Simulation summary

compound & system & method & shortest distance from the molecule's H to the surface's Ru [Å] & increase in d(H-H) over its gas-phase value for the adsorbed molecule's most stretched H-H bond [%] & Q_Bader(adsorbate) [e] \\
\hline
clean Ru(0001) & H2 adsorbed on a full inhibitor layer of butyltrihydroxysilane (bound by Si(nBu)(OH)3 → SiC4H11O3* + ½ H2; 5.1 per nm²), 1.57 nm² surface unit cell & r2SCAN+rVV10 & 1.72 & 19 & -0.03 \\